DFT results

When an O-back-bonded Si dangling bond (two Si neighbours plus one O) near SiO2 on Si(001), model 3 (0.7 Å into the Si from interface 2, total charge 0, reaction: Si-H + H′2 → Si-H′ + HH′) is calculated with RPBE + transition-state theory with a kT/h prefactor (remark: one path at one site in one model; the same calculation in HSE06 missed its lab check), the log10 of the ZPE-corrected forward rate constant in s⁻¹ at 125 °C is -3.0 and the log10 of the ZPE-corrected forward rate constant in s⁻¹ at 400 °C is 3.7.

We ran r²SCAN+rVV10 + transition-state theory with a kT/h prefactor on an O vacancy in the near-interface region of SiO2 on strained Si0.5Ge0.5(001) (matched to Si) (0.9 Å into the Si0.5Ge0.5 from interface 1, total charge 0, reaction: Si-Si + HCl → Si-Cl + H-Si) (remark: one path at one site in one model; not checked against measurements) and found that its log10 of the ZPE-corrected forward rate constant in s⁻¹ at 125 °C is 7.8, its log10 of the ZPE-corrected forward rate constant in s⁻¹ at 400 °C is 10.1, its log10 of the ZPE-corrected reverse rate constant in s⁻¹ at 125 °C is -8.6 and its log10 of the ZPE-corrected reverse rate constant in s⁻¹ at 400 °C is 0.4.

When a onefold-coordinated O atom bonded to a single Si near the interface of amorphous SiO2 on monolayer MoS2 (1.1 Å into the amorphous SiO2 from interface 2, total charge 0, reaction: O-H + H′2 → O-H′ + HH′) is calculated with HSE06+D3(BJ) + transition-state theory with a kT/h prefactor (remark: one path at one site in one model; this method missed its lab check), the log10 of the ZPE-corrected forward rate constant in s⁻¹ at 125 °C is -25.2, the log10 of the ZPE-corrected forward rate constant in s⁻¹ at 400 °C is -9.4, the log10 of the ZPE-corrected reverse rate constant in s⁻¹ at 125 °C is -25.1 and the log10 of the ZPE-corrected reverse rate constant in s⁻¹ at 400 °C is -9.3.

We ran HISS + transition-state theory with a kT/h prefactor on an O(Al)2 dangling-bond defect near the a-Al2O3/ML-MoS2 interface (1.6 Å into the amorphous Al2O3 from interface 1, total charge 0, reaction: O-H + H′2 → O-H′ + HH′) (remark: one path at one site in one model; an end point may not be fully relaxed; the path dips below its start; not checked against measurements) and found that its log10 of the ZPE-corrected forward rate constant in s⁻¹ at 125 °C is -6.6 and its log10 of the ZPE-corrected forward rate constant in s⁻¹ at 400 °C is 1.6.

When an O vacancy in the near-interface region of SiO2 on strained Si0.75Ge0.25(001) (matched to Si) (2.0 Å into the amorphous SiO2 from interface 1, total charge 0, reaction: Si-Si + HCl → Si-Cl + H-Si) is calculated with r²SCAN+rVV10 + transition-state theory with a kT/h prefactor (remark: one path at one site in one model; may include a change elsewhere in the stack; not checked against measurements), the log10 of the ZPE-corrected forward rate constant in s⁻¹ at 125 °C is 2.2, the log10 of the ZPE-corrected forward rate constant in s⁻¹ at 400 °C is 6.8, the log10 of the ZPE-corrected reverse rate constant in s⁻¹ at 125 °C is -13.8 and the log10 of the ZPE-corrected reverse rate constant in s⁻¹ at 400 °C is -2.7.

When a regular O atom near the interface of Al2O3 on cation-terminated In0.5Ga0.5As(001) (1.0 Å into the amorphous Al2O3 from interface 1, the upper cation-terminated (001) face of In0.5Ga0.5As against Al2O3, total charge +1, reaction: H in a bond of the channel → H on the interface's O) is calculated with r²SCAN + transition-state theory with a kT/h prefactor (remark: one path at one site in one model; not checked against measurements), the log10 of the ZPE-corrected forward rate constant in s⁻¹ at 125 °C is 9.9, the log10 of the ZPE-corrected forward rate constant in s⁻¹ at 400 °C is 11.4, the log10 of the ZPE-corrected reverse rate constant in s⁻¹ at 125 °C is -1.5 and the log10 of the ZPE-corrected reverse rate constant in s⁻¹ at 400 °C is 4.6.

We ran r²SCAN + transition-state theory with a kT/h prefactor on a near-interface Ge dangling bond with three Ge back-bonds at GeO2/Ge(001) (1.5 Å into the Ge from interface 2, total charge -1, reaction: Ge-H + H in a bond of the channel → bare Ge + H2) (remark: one path at one site in one model; the bonds that change differ from those named; may include a change elsewhere in the stack; an end point may not be fully relaxed; not checked against measurements) and found that its log10 of the ZPE-corrected forward rate constant in s⁻¹ at 125 °C is -1.1 and its log10 of the ZPE-corrected forward rate constant in s⁻¹ at 400 °C is 4.8.

We ran r²SCAN+rVV10 + transition-state theory with a kT/h prefactor on regular Zr-O bonding site near the all-amorphous interface of ZrO2 on Al2O3 (1.3 Å into the amorphous ZrO2 from interface 1, total charge 0, reaction: Zr-O + H2 → Zr-H + H-O) (remark: one path at one site in one model; not checked against measurements) and found that its log10 of the ZPE-corrected forward rate constant in s⁻¹ at 125 °C is 9.4, its log10 of the ZPE-corrected forward rate constant in s⁻¹ at 400 °C is 11.1, its log10 of the ZPE-corrected reverse rate constant in s⁻¹ at 125 °C is 4.8 and its log10 of the ZPE-corrected reverse rate constant in s⁻¹ at 400 °C is 8.4.

We ran r²SCAN + transition-state theory with a kT/h prefactor on a regular O atom near the interface of SiO2 on the polar faces of 4H-SiC (0.9 Å into the amorphous SiO2 from interface 1, the Si face, (0001), of 4H-SiC against SiO2, total charge +1, reaction: H in a bond of the channel → H on the interface's O) (remark: one path at one site in one model; the reactants have a lower arrangement; not checked against measurements) and found that its log10 of the ZPE-corrected forward rate constant in s⁻¹ at 125 °C is 8.2 and its log10 of the ZPE-corrected forward rate constant in s⁻¹ at 400 °C is 10.4.

We ran RPBE + transition-state theory with a kT/h prefactor on Si dangling-bond defect of the Si_2O≡Si type near the interface of HfSiO4 on Si(001) (0.6 Å into the Si from interface 2, the lower (001) face of Si against HfSiO4, total charge 0, reaction: Si-Cl + H2O → Si-OH + HCl) (remark: one path at one site in one model; more than one step, with one saddle converged; not checked against measurements) and found that its log10 of the ZPE-corrected forward rate constant in s⁻¹ at 125 °C is -5.7 and its log10 of the ZPE-corrected forward rate constant in s⁻¹ at 400 °C is 2.1.

We ran r²SCAN+rVV10 + transition-state theory with a kT/h prefactor on a regular Si-O bond near the interface of HfO2/SiO2 on Si0.75Ge0.25(001) strained to Si (1.7 Å into the amorphous SiO2 from interface 1, the upper (001) face of Si0.75Ge0.25 against SiO2, total charge 0, reaction: among the atoms of Si-O + H2O, a step that breaks Hf-O and O-H and forms O-H and Si-O) (remark: one path at one site in one model; a more direct path may be much lower; an end point may not be fully relaxed; not checked against measurements) and found that its log10 of the ZPE-corrected forward rate constant in s⁻¹ at 125 °C is -24.1, its log10 of the ZPE-corrected forward rate constant in s⁻¹ at 400 °C is -8.8, its log10 of the ZPE-corrected reverse rate constant in s⁻¹ at 125 °C is 5.7 and its log10 of the ZPE-corrected reverse rate constant in s⁻¹ at 400 °C is 8.9.

When N vacancy close to the GaN(0001)/HfO2 interface (0.9 Å into the GaN from interface 2, the N face, (000-1), of GaN against HfO2, total charge +2, reaction: H in the N vacancy → the vacancy + H on a nearby anion) is calculated with r²SCAN + transition-state theory with a kT/h prefactor (remark: one path at one site in one model; not checked against measurements), the log10 of the ZPE-corrected forward rate constant in s⁻¹ at 125 °C is -11.4 and the log10 of the ZPE-corrected forward rate constant in s⁻¹ at 400 °C is -1.3.

When a three-Ga-backed N dangling-bond trap near the Al2O3-on-GaN(0001) interface (1.0 Å into the GaN from interface 2, the N face, (000-1), of GaN against Al2O3, total charge 0, reaction: N-H + H′2 → N-H′ + HH′) is calculated with HSE06 + transition-state theory with a kT/h prefactor (remark: one path at one site in one model; not checked against measurements), the log10 of the ZPE-corrected forward rate constant in s⁻¹ at 125 °C is -25.9, the log10 of the ZPE-corrected forward rate constant in s⁻¹ at 400 °C is -9.8, the log10 of the ZPE-corrected reverse rate constant in s⁻¹ at 125 °C is -25.9 and the log10 of the ZPE-corrected reverse rate constant in s⁻¹ at 400 °C is -9.8.

When an O dangling bond (backed by one Al and one H) near the interface of amorphous Al2O3 on monolayer WSe2 (0.9 Å into the amorphous Al2O3 from interface 2, total charge 0, reaction: O-H + H′2 → O-H′ + HH′) is calculated with HSE06+D3(BJ) + transition-state theory with a kT/h prefactor (remark: one path at one site in one model; an end point may not be fully relaxed; more than one step, with one saddle converged; not checked against measurements), the log10 of the ZPE-corrected forward rate constant in s⁻¹ at 125 °C is -7.0, the log10 of the ZPE-corrected forward rate constant in s⁻¹ at 400 °C is 1.4, the log10 of the ZPE-corrected reverse rate constant in s⁻¹ at 125 °C is -7.0 and the log10 of the ZPE-corrected reverse rate constant in s⁻¹ at 400 °C is 1.4.

When a near-interface O vacancy at SiO2 on fully relaxed Si0.25Ge0.75(001) (5.4 Å into the amorphous SiO2 from interface 1, total charge 0, reaction: Si-Si + H2 → Si-H + H-Si) is calculated with r²SCAN + transition-state theory with a kT/h prefactor (remark: one path at one site in one model; may include a change elsewhere in the stack; not checked against measurements), the log10 of the ZPE-corrected forward rate constant in s⁻¹ at 125 °C is -14.4, the log10 of the ZPE-corrected forward rate constant in s⁻¹ at 400 °C is -3.0, the log10 of the ZPE-corrected reverse rate constant in s⁻¹ at 125 °C is -26.3 and the log10 of the ZPE-corrected reverse rate constant in s⁻¹ at 400 °C is -10.0.

When dangling bond on a C atom bonded to three C, near the interface of SiO2 on diamond(111) (0.7 Å into the diamond from interface 2, total charge 0, reaction: C• + H2 → C-H + H) is calculated with r²SCAN+rVV10 + transition-state theory with a kT/h prefactor (remark: one path at one site in one model; not checked against measurements), the log10 of the ZPE-corrected forward rate constant in s⁻¹ at 125 °C is 8.0, the log10 of the ZPE-corrected forward rate constant in s⁻¹ at 400 °C is 10.2, the log10 of the ZPE-corrected reverse rate constant in s⁻¹ at 125 °C is 8.2 and the log10 of the ZPE-corrected reverse rate constant in s⁻¹ at 400 °C is 10.4.

We ran r²SCAN+rVV10 + transition-state theory with a kT/h prefactor on a near-interface Si dangling bond with three Si back-bonds at HfO2/Si(001) (0.7 Å into the Si from interface 2, the lower (001) face of Si against HfO2, total charge 0, reaction: among the atoms of Si-H + HCl, a step that breaks Si-H, O-H and Hf-Cl and forms Si-Cl, Hf-Cl, Hf-H and H-H) (remark: one path at one site in one model; a more direct path may be much lower; not checked against measurements) and found that its log10 of the ZPE-corrected forward rate constant in s⁻¹ at 125 °C is -4.1, its log10 of the ZPE-corrected forward rate constant in s⁻¹ at 400 °C is 3.1, its log10 of the ZPE-corrected reverse rate constant in s⁻¹ at 125 °C is -6.4 and its log10 of the ZPE-corrected reverse rate constant in s⁻¹ at 400 °C is 1.7.